Y6Rh2Bi [Immm]
functional: r2SCAN
Y 4d contribution to N(EF) in states per eV per Y atom: 0.80
Rh 4d contribution to N(EF) in states per eV per Rh atom: 0.24
Bi 6s contribution to N(EF) in states per eV per Bi atom: 0.038
Bi 6p contribution to N(EF) in states per eV per Bi atom: 0.12

Ca2NpIr3 [R-3m]
functional: r2SCAN
reflectivity for light of wavelength 450 nm: 52 %
reflectivity for light of wavelength 550 nm: 52 %
reflectivity for light of wavelength 633 nm: 50 %
reflectivity for light of wavelength 650 nm: 51 %